Calculated properties

K3Na2TlF9 (#164) by r²SCAN → DOS at EF 0.69 per eV per atom
La4SbAs2 (Cmcm) by r2SCAN+rVV10 → compression modulus 57 GPa
MgCdTe2 (#31) by r2SCAN+rVV10 → stiffness coefficient c44 10.7 GPa, stiffness coefficient c55 11.0 GPa, stiffness coefficient c66 12.4 GPa
Sc3BiSb2 (#71) by HSE06 → theoretical band gap with SOC 0.00 eV
Sc2PtSi (#11) by r²SCAN → bare intraband plasma frequency ħω_p 2.16 eV, minimum unscreened ħω_p over polarizations 0.85 eV, lowest bulk plasmon energy 14.35 eV, plasmonic quality factor −ε1/ε2 at 633 nm 0.04, fraction of incident sunlight absorbed by an opaque specimen 44 %, luminous transmittance of a 10 nm thick film 27 %
Sc6BiAs2Te3 (#12) by r²SCAN → ħω_p 2.40 eV, rms electron group velocity at EF 3.74 ×10⁵ m/s, ρ·λ 34.1 ×10⁻¹⁶ Ω m², ωp,min 1.92 eV, largest principal plasma frequency 3.05 eV, ρλ product along the best axis 21.2 ×10⁻¹⁶ Ω m²
LaNi2Ga3 (#63) by r²SCAN → per-atom electron population of the occupied La(5d) states 2.3, centre of gravity of the occupied La 5d states with respect to the Fermi energy -2.46 eV, per-atom electron population of the occupied La(4f) states 0.2, centre of gravity of the occupied La 4f states with respect to the Fermi energy -1.75 eV, per-atom electron population of the occupied Ni(3d) states 8.9, centre of gravity of the occupied Ni 3d states with respect to the Fermi energy -2.10 eV
NaLiTe (Pnma) by r2SCAN+rVV10 → Li quadrupolar coupling constant CQ (absolute value) 0.011 MHz, highest zero-field quadrupole resonance frequency of the Li nuclei 0.006 MHz, Vzz at the Te nucleus 1.98 ×10²¹ V/m², Te quadrupolar asymmetry parameter ηQ 0.97
ScMgPd2Al4 (#38) by r²SCAN → real part ε1 of the complex permittivity for 633 nm light -2.0, imaginary part of the relative permittivity at 633 nm 19
LaNiO3 (#167) by r2SCAN+U → per-atom electron population of the occupied La(5d) states 1.1, centre of gravity of the occupied La 5d states with respect to the Fermi energy -3.20 eV, per-atom electron population of the occupied La(4f) states 0.2, centre of gravity of the occupied La 4f states with respect to the Fermi energy -2.34 eV, per-atom electron population of the occupied Ni(3d) states 8.0, centre of gravity of the occupied Ni 3d states with respect to the Fermi energy -3.81 eV
Pd4GeSi3 (Pm) by r²SCAN → bare intraband plasma frequency ħω_p 5.28 eV, minimum unscreened ħω_p over polarizations 4.80 eV, lowest bulk plasmon energy 18.77 eV, fraction of incident sunlight absorbed by an opaque specimen 44 %, luminous transmittance of a 10 nm thick film 24 %, hyperbolic spectral bandwidth Δ(ħω) 0.00 eV
Sr3Pd3Ga (C2/m) by r²SCAN → Vzz at the Ga nucleus 3.09 ×10²¹ V/m², Ga quadrupolar asymmetry parameter ηQ 0.25, Ga quadrupolar coupling constant CQ (absolute value) 12.8 MHz, highest zero-field quadrupole resonance frequency of the Ga nuclei 6.46 MHz
Ta2MoCo (#123) by r²SCAN → Ta-5d N(EF) per eV per Ta atom 0.54, Mo-4d N(EF) per eV per Mo atom 0.43, Co-3d N(EF) per eV per Co atom 0.25
MgSnSi2O6 (#15) by r2SCAN+SOC → valence-band spin splitting 0.00 meV, VB spin-splitting coefficient α 0.00 eV Å, spin-splitting energy ΔE (CB) 0.00 meV, conduction-band spin-splitting constant α 0.00 eV Å
NaSr3Sb2H (#71) by HSE06 → theoretical smallest valence-to-conduction band separation at the same k-point 1.57 eV, theoretical band gap with SOC 1.37 eV, theoretical lowest direct bandgap including spin-orbit interaction 1.47 eV
YScRuRh (#216) by r²SCAN → real part ε1 of the complex permittivity for 633 nm light -4.0, imaginary part of the relative permittivity at 633 nm 10
MgAuF6 (#148) by r²SCAN → G 25.3 GPa, Young modulus 60.9 GPa, Poisson ratio 0.20, ρ_calc 5.48 g/cm^3, bulk modulus B 31.4 GPa, elastic anisotropy index Aᵁ 3.3
Y3GaOS (P21/m) by r²SCAN → Y-4d N(EF) per eV per Y atom 0.48, Ga-4s N(EF) per eV per Ga atom 0.007, Ga-4p N(EF) per eV per Ga atom 0.23, O-2p N(EF) per eV per O atom 0.037, S-3p N(EF) per eV per S atom 0.031
ZrTiO4 (#109) by r²SCAN → enthalpy of formation -3.47 eV per atom [observed: ZrTiO4 (Pbcn): formation enthalpy = -2024.1 kJ/mol (298 K)]
Pd2RhSn (#123) by r²SCAN → mean Bader effective charge QB of Pd -0.28 e, mean Bader effective charge QB of Rh -0.30 e, mean Bader effective charge QB of Sn 0.87 e
CuGaF6 (#148) by r²SCAN → electron DOS effective mass 24 mₑ, CB effective density of states at 300 K 2.9e+21 per cm³, gap to the next-higher conduction band in the same spin channel 0.02 eV, hole effective mass 13 mₑ, m*_DOS,h 19 mₑ, effective density of states in the valence band at 300 K 2.1e+21 per cm³
Ag2Au3Zn2 (C2/m) by r²SCAN → mean Bader effective charge QB of Ag 0.07 e, mean Bader effective charge QB of Au -0.40 e, mean Bader effective charge QB of Zn 0.53 e
Sc6CoZn5 (#65) by r²SCAN → DOS at EF 0.63 per eV per atom
PaMn2Si2C (#123) by r²SCAN → 450 nm reflectance 42 %, 550 nm reflectance 43 %, 633 nm reflectance 49 %, 650 nm reflectance 50 %
LiMn3S4F2 (#164) by r2SCAN+rVV10 → Vzz at the Li nucleus -0.02 ×10²¹ V/m², Vzz at the F nucleus -5.24 ×10²¹ V/m², F quadrupolar asymmetry parameter ηQ 0.00
NiAl6Ge2 (#189) by r²SCAN → Vzz at the Ge nucleus 1.99 ×10²¹ V/m², Ge quadrupolar asymmetry parameter ηQ 0.00, Ge quadrupolar coupling constant CQ (absolute value) 9.41 MHz, highest zero-field quadrupole resonance frequency of the Ge nuclei 1.57 MHz
LaAg5Cl8 (I-4) by r²SCAN → CBM effective mass 0.36 mₑ
CsNpSe2 (#194) by r2SCAN+rVV10 → V/N 33.9 Å³ per atom
AgRhF4 (#65) by r²SCAN → ρ_calc 5.39 g/cm^3
C6H18FeHgN4S5Sb2 (#2) by HSE06 → theoretical VBM–CBM gap 2.70 eV
Y4IrTeSe2 (#10) by r2SCAN+rVV10 → DOS at EF 0.47 per eV per atom
CoGeS (#14) by r2SCAN+SOC → valence-band spin splitting 0.00 meV, VB spin-splitting coefficient α 0.00 eV Å, spin-splitting energy ΔE (CB) 0.00 meV, conduction-band spin-splitting constant α 0.00 eV Å